GaAs, Pt_Ga, charge +1, spin 1, about Cs symmetry, nucleus: Pt with 4 As at 2.42 to 2.44 Å, part of the defect and with the most spin | PBEsol on HSE06 geometries (remark: transition-metal guests' couplings missed their lab check; the ground state is unsure; sensitive to the k-mesh; much of the isotropic part may be the PAW potential's error; the orbital term is left out, and may be large) | A_iso(¹⁹⁵Pt) -202 MHz
cubic diamond (C), Pt_C, charge -1, spin 3/2, about Td symmetry, nucleus: Pt with 4 C at 1.88 Å, part of the defect and with the most spin | PBEsol on HSE06 geometries (remark: transition-metal guests' couplings missed their lab check; much of the isotropic part may be the PAW potential's error; the orbital term is left out, and may be large) | A_iso(¹⁹⁵Pt) -295 MHz
GaN, Pt_Ga, charge -1, spin 1, about C3v symmetry, nucleus: Pt with 4 N at 2.09 to 2.18 Å, part of the defect and with the most spin | DFT-HSE06 (remark: transition-metal guests' couplings missed their lab check; much of the isotropic part may be the PAW potential's error; the orbital term is left out, and may be large) | A_iso(¹⁹⁵Pt) -575 MHz